Computed values

At the HSE06 on r2SCAN geometries level, a Ga atom (neighbours O at 1.83, 1.84, 1.86 and 1.88 Å; nearest metal Zn at 2.99 Å; 3.95 Å from the defect) at an O vacancy (charge +1; the missing O was bonded to 2 Ga and 1 Zn; nearest metals Ga at 1.6 Å, Zn at 1.7 Å, Ga at 2.1 Å, Zn at 3.6 Å and Zn at 3.6 Å) in amorphous InGaZnO4 generated with a cooling rate of 3 K/ps (remark: a learned potential made the glass; this form is never the stable one in HSE06) shows a s-like net spin within the atom's PAW radius of 0.002 electrons, a p-orbital spin population in the atom's PAW sphere of 0.003 electrons and an atomic d spin population ρ_d within the PAW radius of 0.001 electrons.
At the rev-vdW-DF2//r2SCAN+rVV10 level, the etch step (*Si)2(*SiH)SiF + HF(g) → (*Si)2SiF2 + *SiH2 (HF breaking the Si-Si dimer bond; biaxially strained by +2%) on Si(100)-(2×1), with one H on each dimer atom (1.23 nm² cell) (remark: r2SCAN+rVV10 missed its lab check on barriers) shows an activation energy E_a with respect to the adsorbed reactant state of 1.39 eV, a transition-state energy relative to the separated reactants of 1.03 eV and a reverse barrier of 2.51 eV.
According to r2SCAN+rVV10, the reaction O-H* + SiMe3(NMe2) → O-SiMe3* + HNMe2 (first ligand exchange) on hydroxylated m-ZrO2(001) (7.5 bridging OH nm⁻²) (1.07 nm² cell) (remark: not checked against measurements) has an E_ads of the unreacted molecule (negative = bound) of -0.95 eV, a reaction energy ΔE, separated reactants → separated products of -1.06 eV, a reaction energy ΔE, separated reactants → adsorbed products (before desorption) of -1.49 eV and a desorption energy of the volatile product of 0.43 eV.
At the r²SCAN level, an In atom (bonded to 5 O; 3.89 Å from the defect) at interstitial H (charge +1; as a hydroxyl; nearest metals In at 2.6 Å, In at 2.7 Å, Zn at 2.9 Å, In at 2.9 Å and In at 3.1 Å) in non-crystalline In–Ga–Zn oxide with [In]:[Ga]:[Zn] = 3:1:1 (remark: not checked against measurements; a learned potential made the glass; without the cell's charged background, about 0.2 eV higher per unit of positive charge; with the core hole its sign may differ) shows an initial-state contribution to the In 1s binding energy shift from the average over In atoms in the defect-free film of 0.21 eV and a change in the atom's initial-state In 1s binding energy on introducing the defect of 0.11 eV.
At the r²SCAN level, an O atom (bonded to 2 In and 1 Ga; 2.65 Å from the defect) at an O vacancy holding one H (charge -1; as H on metal; the missing O was bonded to 3 In and 1 Ga; nearest metals In at 2.0 Å, Ga at 2.1 Å, In at 2.2 Å, In at 2.4 Å and Ga at 3.2 Å) in amorphous In-Ga-O with In:Ga = 1:1 (remark: such values missed their lab check; a learned potential made the glass; it may ionize in a larger cell; metals trap two of the electrons, and in HSE06 such forms are almost never as stable as charge +1) shows a ¹⁷O quadrupole coupling constant (C_Q) of 4.63 MHz and an EFG asymmetry parameter η of 0.41.
According to ωB97M-V/SMD//B3LYP-D4 with 12 explicit outer waters, the aqueous equilibrium [Fe(H2O)6]³⁺ + C4H4O5²⁻ ⇌ [Fe(C4H4O5)(H2O)4]⁺ + 2 H2O (ligand, in any protonation state: L-malate) (remark: this method missed its lab check; the method's mean absolute error on like measurements is 1.8 log units) has a log10 K_assoc at T = 25 °C of 10.9 and a ΔG°_rxn(25 °C) of -62.1 kJ/mol.
At the r²SCAN level, Al at the (10-12)[1-210] symmetric tilt grain boundary in hcp Ru (substituting for Ru 3.4 Å from the boundary plane, one solute atom per 0.69 nm²) (remark: this method missed its lab check) shows an E_seg relative to a substitutional site in bulk Ru (negative if bound) of -0.17 eV.
At the LC-ωPBE-D3(BJ)/SMD//B3LYP-D4 level, the Si-N bond-breaking reaction in wet etching of silicon nitride by aqueous HF plus H3O⁺ (cluster model Si(NHSiH3)2(NH2)-NHSiH3) (3 further explicit waters, etchant at 1 mol/L, its parts already together, associative path) (remark: this method missed its lab check; probably overstates the barrier, as another protonated group would leave first; ωB97M-V's Si-N barriers are far below those from measured etch rates) shows a free energy of activation ΔG_act (25 °C, max. rise from reactants or any prior minimum) of 34.6 kJ/mol and a log₁₀(k_TST/s⁻¹) per bond (25 °C, [preassociated etchant] = 1 M) of 6.7.
At the DFT-LDA level, wurtzite AlN with Y on 33.3% of the cation sites ((0001) film at +2% biaxial strain, one quasi-random Al32Y16N48 cell, single domain) (remark: not checked against measurements) shows a piezoelectric stress coefficient e33 of 2.63 C m⁻², a piezoelectric stress coefficient e31 of -0.74 C m⁻², a piezoelectric stress coefficient e15 of -0.29 C m⁻² and a clamped-film piezoelectric coefficient e31,f of -2.32 C m⁻².
At the DFT-LDA level, wurtzite ZnO doped with 33.3% Mg on the cation sites (stress-free, one quasi-random Zn32Mg16O48 cell) (remark: the same calculation in r2SCAN+rVV10 missed its lab check) shows a basal-plane high-frequency permittivity ε_∞,11, 3 ∥ c of 4.00 and an electronic dielectric constant along [0001] of 4.09.
According to rev-vdW-DF2, PtBr3 (space group R-3) (remark: not checked against measurements) has a ΔH_f(298 K) from Pt(s) and Br2(g, 1 bar), harmonic approximation of -0.459 eV atom⁻¹.
At the optB88-vdW//rev-vdW-DF2 level, the elementary step CH3NC(CH3)(O)NCH3* → Me-amd* + O* on Ni(111) (Me-amd = N,N'-dimethylacetamidinate) (Me-amd: N,N'-dimethylacetamidinate) (remark: the same calculation in rev-vdW-DF2 missed its lab check) shows an E_a from the adsorbed reactant of 0.36 eV.
At the r2SCAN+rVV10//rev-vdW-DF2 level, the splitting of CH3C(CH2)NCCH2* into CH3C(CH2)N* and CH2C* on the NiSi2(111) surface with silicon as the outermost layer (remark: not checked against measurements) shows a ΔE of reaction with adsorbates at infinite separation of 0.32 eV.
According to harmonic transition-state theory on rev-vdW-DF2, the reaction Ti(NH3)CpCl2* → Ti(HCl)(NH2)CpCl* on N/Ti-terminated TiN(100) (remark: this method missed its lab check on barriers; only an estimate, as no saddle converged) has a base-10 logarithm of the forward reaction rate constant in s⁻¹ at 200 °C of -13.5, a base-10 logarithm of the forward reaction rate constant in s⁻¹ at 300 °C of -8.7 and a base-10 logarithm of the forward reaction rate constant in s⁻¹ at 400 °C of -5.3.
At the CCSD(T)//ωB97X-D3(BJ) level, dissociative electron capture by gaseous CBrI2 to give CBrI + I⁻ (remark: not checked against measurements) shows a thermochemical reaction threshold ΔE(0 K) of -1.20 eV.
At the CCSD(T)//ωB97X-D3(BJ) level, the CF + N⁺ + 2e⁻ channel in the electron ionization of gas-phase FCN (parent molecule: cyanogen fluoride) shows a thermochemical reaction threshold ΔE(0 K) of 21.63 eV.
At the DFT-LDA level, tetragonal (P42/nmc) ZrO2 with Dy on 18.8% of the cation sites and compensating vacancies on 4.69% of the O sites (stress-free, one quasi-random Zr26Dy6O61 cell) (remark: the same calculation in r2SCAN+rVV10 missed its lab check; the tetragonal cell is distorted, and is tetragonal only on average; nearer to cubic than to tetragonal) shows a mean strain-clamped static permittivity, electronic plus ionic of 31.0, a minimum principal static dielectric constant (clamped, constant strain) of 28.8, an intermediate principal low-frequency dielectric constant at constant strain, ionic plus electronic of 30.4 and a maximum principal static dielectric constant, strain-clamped of 34.0.
According to PBE0-D3(BJ)/SMD//B3LYP-D4, the aqueous cleavage of the Si-N bond of Si(NH2)2(OH)-NHSiH3 (a cluster model of silicon nitride) by HF with acetic acid (3 further explicit waters, etchant at 1 mol/L, its parts already together, associative path) (remark: this method missed its lab check; probably overstates the barrier, as another protonated group would leave first; a lower path may exist; ωB97M-V's Si-N barriers are far below those from measured etch rates) has a largest free energy barrier at 25 °C measured from the reactants or any preceding on- or off-pathway minimum of 60.1 kJ/mol and a log₁₀(k_TST/s⁻¹) per bond (25 °C, [preassociated etchant] = 1 M) of 2.3.
At the rev-vdW-DF2 level, SiF2 on the bare tungsten (110) surface (coverage 0.88 per nm², intact) shows a shortest Si-W bond length between adsorbate and surface of 2.52 angstrom.
According to ωB97M-V//ωB97X-D3(BJ), the gas-phase dissociative ionization e⁻ + AlF3(NHMe2) → AlF2(NHMe2)⁺ + F + 2 e⁻ (remark: not checked against measurements) has a thermochemical reaction threshold ΔE(0 K) of 13.12 eV.
According to r2SCAN+rVV10, a freestanding (010)-oriented film of θ-phase Al2O3 (C2/m, 7 cation layers thick) (indexed on a 11.8 × 2.9 × 5.6 Å cell, bare) (remark: not checked against measurements; it may have no barrier to the lower form; only metastable) has a ⟨q_Bader⟩ of cations in cation layer 1 (surface layer = 1, average of both faces) of 2.48 e, a ⟨q_Bader⟩ of cations in cation layer 2 (surface layer = 1, average of both faces) of 2.49 e, a ⟨q_Bader⟩ of cations in cation layer 3 (surface layer = 1, average of both faces) of 2.51 e and a ⟨q_Bader⟩ of cations in cation layer 4 (surface layer = 1, average of both faces) of 2.50 e.
According to r²SCAN, a Ga atom (bonded to 5 O; 3.96 Å from the defect) at an O vacancy (charge +2; the missing O was bonded to 3 Ga; nearest metals Ga at 2.0 Å, Ga at 2.2 Å, Ga at 2.4 Å, Zn at 3.1 Å and Ga at 3.1 Å) in amorphous Ga-Zn-O with Ga:Zn = 2:1 (remark: not checked against measurements; a learned potential made the glass; without the cell's charged background, about 0.2 eV higher per unit of positive charge; with the core hole its sign may differ) has an initial-state contribution to the Ga 1s binding energy shift from the average over Ga atoms in the defect-free film of 0.46 eV and a change in the atom's initial-state Ga 1s binding energy on introducing the defect of 0.51 eV.
According to RPBE, Zn at the coincidence interface of Ru(0001) with Si-terminated 3C-SiC(111) (one solute atom per 0.76 nm², matched at 4:3 surface cells, rotated by 30°, SiC strained by 1.4% and 1.4%) (remark: not checked against measurements; an idealized interface, with no sites tried inside the SiC) has an E_seg,min (from a bulk Ru substitutional site, negative if bound) of -0.71 eV.
At the GGA-PBEsol level, nickel monosilicide (space group Pnma) (MnP-type structure, axes b < a < c, in biaxial tension in (100), equal strains in the plane, free along its normal) (remark: not checked against measurements; not well converged with the k-mesh, so an early peak may not be real) shows an ideal biaxial strength (first maximum of the true stress) of 13.3 GPa and a nominal equibiaxial strain at the stress maximum of 7.2 %.